second intermediate in the aqueous cleavage of the Si-N bond of Si(NH2)3-NHCH3 (a cluster model of SiCN) by F⁻, 3 further explicit waters, etchant at 1 mol/L, associative path; at this point: adduct | ωB97M-V/SMD//B3LYP-D4 | Si-N Wiberg bond order (bond to the leaving group) 0.41 | q_IAO(central Si) 1.75 e | IAO charge on the leaving N -0.64 e | Wiberg bond order (WBO) of the new silicon–fluorine bond 0.47
second transition state in the aqueous cleavage of the Si-N bond of Si(NH2)-NH at a corner of the cage Si4(NH)6, whose other corners bear H (a cluster model of silicon nitride) by HF2⁻, 3 further explicit waters, etchant at 1 mol/L, associative path; at this point: Si-N breaks | ωB97M-V/SMD//B3LYP-D4 | Si-N Wiberg bond order (bond to the leaving group) 0.19 | q_IAO(central Si) 1.80 e | IAO charge on the leaving N -0.99 e
first transition state for H2SO4-assisted hydrolysis of the Si–N bond in the silicon nitride cluster model Si(NH2)2(OH)-NHSiH3 in aqueous solution, 3 further explicit waters, etchant at 1 mol/L, its parts already together, associative path; at this point: Si-O forms | ωB97M-V/SMD//B3LYP-D4 | Si-N Wiberg bond order (bond to the leaving group) 0.89 | q_IAO(central Si) 1.82 e | IAO charge on the leaving N -1.18 e | forming-bond Si–O Wiberg index 0.15
third intermediate in the aqueous cleavage of the Si-N bond of Si(NH2)2(OH)-NHSiH3 (a cluster model of silicon nitride) by HF2⁻, 3 further explicit waters, etchant at 1 mol/L, associative path; at this point: adduct | ωB97M-V/SMD//B3LYP-D4 | Si-N Wiberg bond order (bond to the leaving group) 0.41 | q_IAO(central Si) 1.80 e | IAO charge on the leaving N -0.96 e | Wiberg bond order (WBO) of the new silicon–fluorine bond 0.49
third intermediate in the aqueous cleavage of the Si-N bond of Si(SiH3)(NH2)2-NHSiH3 (a cluster model of silicon-rich nitride) by HF with H3O⁺, 3 further explicit waters, etchant at 1 mol/L, its parts already together, associative path; at this point: adduct | ωB97M-V/SMD//B3LYP-D4 | Si-N Wiberg bond order (bond to the leaving group) 0.62 | q_IAO(central Si) 1.46 e | IAO charge on the leaving N -1.15 e
the second transition state in the aqueous cleavage of the Si-N bond of SiH-NH at a corner of the cage Si4(NH)6, whose other corners bear H (a cluster model of silicon nitride) by water, 3 further explicit waters, in pure water, associative path; at this point: Si-N breaks | ωB97M-V/SMD//B3LYP-D4 | Si-N Wiberg bond order (bond to the leaving group) 0.41 | q_IAO(central Si) 1.49 e | IAO charge on the leaving N -0.94 e
the second intermediate in the aqueous cleavage of the Si-N bond of Si(NHSiH3)(OH)2-NHSiH3 (a cluster model of silicon nitride) by HF, 3 further explicit waters, etchant at 1 mol/L, associative path; at this point: adduct | ωB97M-V/SMD//B3LYP-D4 | Si-N Wiberg bond order (bond to the leaving group) 0.39 | q_IAO(central Si) 1.84 e | IAO charge on the leaving N -0.94 e | Wiberg bond order (WBO) of the new silicon–fluorine bond 0.49
second intermediate in the aqueous cleavage of the Si-N bond of Si(NH2)2F-NHSiH3 (a cluster model of silicon nitride) by F⁻, 6 further explicit waters, etchant at 1 mol/L, associative path; at this point: adduct | ωB97M-V/SMD//B3LYP-D4 | Si-N Wiberg bond order (bond to the leaving group) 0.68 | q_IAO(central Si) 1.79 e | IAO charge on the leaving N -1.16 e | Wiberg bond order (WBO) of the new silicon–oxygen bond 0.54
first transition state in the aqueous cleavage of the Si-N bond of Si(NH2)3-NH2 (a cluster model of silicon nitride) by H2O2 (keeping its O-O bond), 3 further explicit waters, etchant at 1 mol/L, associative path; at this point: Si-O forms | ωB97M-V/SMD//B3LYP-D4 | Si-N Wiberg bond order (bond to the leaving group) 0.52 | q_IAO(central Si) 1.74 e | IAO charge on the leaving N -0.79 e | forming-bond Si–O Wiberg index 0.15
first transition state in SiBN etching by aqueous HF with H3O⁺, modeled as Si-N bond breaking in the Si(OH)3-NHBH2 cluster, 3 further explicit waters, etchant at 1 mol/L, its parts already together, associative path; at this point: Si-F forms and 3 H transfers | ωB97M-V/SMD//B3LYP-D4 | Si-N Wiberg bond order (bond to the leaving group) 0.69 | q_IAO(central Si) 1.90 e | IAO charge on the leaving N -0.96 e | forming-bond Si–F Wiberg index 0.20
the fourth intermediate in the aqueous cleavage of the Si-N bond of Si(NH2)2F-NHSiH3 (a cluster model of silicon nitride) by H3PO4, 6 further explicit waters, etchant at 1 mol/L, associative path; at this point: adduct | ωB97M-V/SMD//B3LYP-D4 | Si-N Wiberg bond order (bond to the leaving group) 0.49 | q_IAO(central Si) 1.80 e | IAO charge on the leaving N -0.93 e
first transition state in the aqueous cleavage of the Si-N bond of Si(NHSiH3)F2-NHSiH3 (a cluster model of silicon nitride) by acid hydrolysis with H3O⁺, 3 further explicit waters, etchant at 1 mol/L, associative path; at this point: Si-O forms | ωB97M-V/SMD//B3LYP-D4 | Si-N Wiberg bond order (bond to the leaving group) 0.61 | q_IAO(central Si) 1.99 e | IAO charge on the leaving N -1.00 e | forming-bond Si–O Wiberg index 0.06
third intermediate in the aqueous cleavage of the Si-N bond of Si(NH2)3-N(SiH3)2 (a cluster model of silicon nitride) by H3PO4, 3 further explicit waters, etchant at 1 mol/L, associative path; at this point: adduct | ωB97M-V/SMD//B3LYP-D4 | Si-N Wiberg bond order (bond to the leaving group) 0.76 | q_IAO(central Si) 1.76 e | IAO charge on the leaving N -1.33 e | Wiberg bond order (WBO) of the new silicon–oxygen bond 0.76
second intermediate in the aqueous cleavage of the Si-N bond of Si(OH)3-N(SiH3)2 (a cluster model of silicon nitride) by two HF, 3 further explicit waters, etchant at 1 mol/L, its parts already together, associative path; at this point: adduct | ωB97M-V/SMD//B3LYP-D4 | Si-N Wiberg bond order (bond to the leaving group) 0.70 | q_IAO(central Si) 1.88 e | IAO charge on the leaving N -1.34 e | Wiberg bond order (WBO) of the new silicon–fluorine bond 0.49
first transition state in the aqueous cleavage of the Si-N bond of Si(OH)3-N(SiH3)2 (a cluster model of silicon nitride) by NH2OH (by its O), 3 further explicit waters, etchant at 1 mol/L, associative path; at this point: Si-O forms | ωB97M-V/SMD//B3LYP-D4 | Si-N Wiberg bond order (bond to the leaving group) 0.72 | q_IAO(central Si) 1.84 e | IAO charge on the leaving N -1.34 e | forming-bond Si–O Wiberg index 0.20
third transition state in the aqueous cleavage of the Si-N bond of SiF3-N(SiH3)2 (a cluster model of silicon nitride) by F⁻ with NH4⁺, 3 further explicit waters, etchant at 1 mol/L, its parts already together, associative path; at this point: H transfer | ωB97M-V/SMD//B3LYP-D4 | Si-N Wiberg bond order (bond to the leaving group) 0.52 | q_IAO(central Si) 1.94 e | IAO charge on the leaving N -1.19 e
second intermediate in the aqueous cleavage of the Si-N bond of Si(SiH3)(NH2)2-NHSiH3 (a cluster model of silicon-rich nitride) by HF, 3 further explicit waters, etchant at 1 mol/L, associative path; at this point: adduct | ωB97M-V/SMD//B3LYP-D4 | Si-N Wiberg bond order (bond to the leaving group) 0.84 | q_IAO(central Si) 1.41 e | IAO charge on the leaving N -1.17 e | Wiberg bond order (WBO) of the new silicon–fluorine bond 0.45
TS1 for Si-N hydrolysis of Si(CH3)(OH)2-NHSiH3 (SiCN cluster model) in water, 3 further explicit waters, in pure water, associative path; at this point: Si-O forms and H transfer | ωB97M-V/SMD//B3LYP-D4 | Si-N Wiberg bond order (bond to the leaving group) 0.41 | q_IAO(central Si) 1.73 e | IAO charge on the leaving N -0.93 e | forming-bond Si–O Wiberg index 0.33
fourth transition state in the aqueous cleavage of the Si-N bond of Si(OH)3-NHSiF3 (a cluster model of silicon nitride) by H3PO4, 3 further explicit waters, etchant at 1 mol/L, associative path; at this point: Si-N breaks and 2 H transfers | ωB97M-V/SMD//B3LYP-D4 | Si-N Wiberg bond order (bond to the leaving group) 0.18 | q_IAO(central Si) 1.92 e | IAO charge on the leaving N -1.03 e
the first intermediate in the aqueous cleavage of the Si-N bond of SiF3-N(SiH3)2 (a cluster model of silicon nitride) by water (helped by HF), 3 further explicit waters, etchant at 1 mol/L, associative path; at this point: adduct | ωB97M-V/SMD//B3LYP-D4 | Si-N Wiberg bond order (bond to the leaving group) 0.76 | q_IAO(central Si) 1.99 e | IAO charge on the leaving N -1.33 e
the first transition state in the aqueous cleavage of the Si-N bond of Si(NH2)(OH)2-N(SiH3)2 (a cluster model of silicon nitride) by H3PO4, 3 further explicit waters, etchant at 1 mol/L, associative path; at this point: Si-O forms | ωB97M-V/SMD//B3LYP-D4 | Si-N Wiberg bond order (bond to the leaving group) 0.75 | q_IAO(central Si) 1.84 e | IAO charge on the leaving N -1.34 e | forming-bond Si–O Wiberg index 0.15
fifth transition state in the aqueous cleavage of the Si-N bond of Si(NH2)(OH)2-NHSiH3 (a cluster model of silicon nitride) by OH⁻, 3 further explicit waters, etchant at 1 mol/L, associative path; at this point: Si-N breaks and H transfer | ωB97M-V/SMD//B3LYP-D4 | Si-N Wiberg bond order (bond to the leaving group) 0.24 | q_IAO(central Si) 1.81 e | IAO charge on the leaving N -0.98 e
third activated complex formed as water breaks the Si–N bond of Si(OH)3-N(SiH3)2 (a cluster mimicking silicon nitride) with the help of H2SO4 in an aqueous medium, 3 further explicit waters, etchant at 1 mol/L, its parts already together, associative path; at this point: Si-N breaks | ωB97M-V/SMD//B3LYP-D4 | Si-N Wiberg bond order (bond to the leaving group) 0.22 | q_IAO(central Si) 1.89 e | IAO charge on the leaving N -1.13 e
first transition state in the aqueous cleavage of the Si-N bond of Si(OH)3-NH2 (a cluster model of silicon nitride) by acid hydrolysis with H3O⁺, 6 further explicit waters, etchant at 1 mol/L, associative path; at this point: Si-O forms | ωB97M-V/SMD//B3LYP-D4 | Si-N Wiberg bond order (bond to the leaving group) 0.54 | q_IAO(central Si) 1.92 e | IAO charge on the leaving N -0.78 e | forming-bond Si–O Wiberg index 0.09
fourth transition state in the aqueous cleavage of the Si-N bond of SiF3-NHSi(OH)3 (a cluster model of silicon nitride) by OH⁻, 3 further explicit waters, etchant at 1 mol/L, associative path; at this point: Si-N breaks | ωB97M-V/SMD//B3LYP-D4 | Si-N Wiberg bond order (bond to the leaving group) 0.10 | q_IAO(central Si) 1.97 e | IAO charge on the leaving N -1.03 e
the fifth transition state in the aqueous cleavage of the Si-N bond of Si(NH2)F2-NH2 (a cluster model of silicon nitride) by acid hydrolysis with H3O⁺, 3 further explicit waters, etchant at 1 mol/L, associative path; at this point: Si-N breaks and H transfer | ωB97M-V/SMD//B3LYP-D4 | Si-N Wiberg bond order (bond to the leaving group) 0.08 | q_IAO(central Si) 1.96 e | IAO charge on the leaving N -0.85 e
third activated complex formed as water breaks the Si–N bond of Si(OH)3-NHSiH3 (a cluster mimicking silicon nitride) with the help of NH3 in an aqueous medium, 3 further explicit waters, etchant at 1 mol/L, associative path; at this point: H transfer | ωB97M-V/SMD//B3LYP-D4 | Si-N Wiberg bond order (bond to the leaving group) 0.51 | q_IAO(central Si) 1.83 e | IAO charge on the leaving N -1.08 e
first intermediate of aqueous Si-N bond cleavage by H2O, assisted by H3PO4, in SiH(OH)2-NHSiH3 (silicon nitride cluster model), 3 further explicit waters, etchant at 1 mol/L, associative path; at this point: adduct | ωB97M-V/SMD//B3LYP-D4 | Si-N Wiberg bond order (bond to the leaving group) 0.43 | q_IAO(central Si) 1.61 e | IAO charge on the leaving N -0.94 e
the second intermediate in the aqueous cleavage of the Si-N bond of Si(NHSiH3)2F-NHSiH3 (a cluster model of silicon nitride) by acid hydrolysis with H3O⁺, 3 further explicit waters, etchant at 1 mol/L, associative path; at this point: adduct | ωB97M-V/SMD//B3LYP-D4 | Si-N Wiberg bond order (bond to the leaving group) 0.78 | q_IAO(central Si) 1.79 e | IAO charge on the leaving N -1.18 e | Wiberg bond order (WBO) of the new silicon–oxygen bond 0.62
the fourth intermediate in the aqueous cleavage of the Si-N bond of Si(NH2)3-NHSiF3 (a cluster model of silicon nitride) by water (helped by H3PO4), 3 further explicit waters, etchant at 1 mol/L, associative path; at this point: adduct | ωB97M-V/SMD//B3LYP-D4 | Si-N Wiberg bond order (bond to the leaving group) 0.42 | q_IAO(central Si) 1.75 e | IAO charge on the leaving N -1.01 e | Wiberg bond order (WBO) of the new silicon–oxygen bond 0.74
water-solvated Si(NH2)2F-NH2, before any attack on the bond shown by the dash | ωB97M-V/SMD//B3LYP-D4 | Si-N Wiberg bond order (bond to the leaving group) 0.83 | q_IAO(central Si) 1.85 e | IAO charge on the leaving N -1.06 e | highest occupied orbital eigenvalue ε_H -9.662 eV | E(LUMO) (may correspond to a diffuse state) 0.860 eV
fourth intermediate in the aqueous cleavage of the Si-N bond of Si(NH2)3-NHSi(OH)3 (a cluster model of silicon nitride) by acid hydrolysis with H3O⁺, 3 further explicit waters, etchant at 1 mol/L, associative path; at this point: adduct | ωB97M-V/SMD//B3LYP-D4 | Si-N Wiberg bond order (bond to the leaving group) 0.55 | q_IAO(central Si) 1.75 e | IAO charge on the leaving N -0.98 e | Wiberg bond order (WBO) of the new silicon–oxygen bond 0.76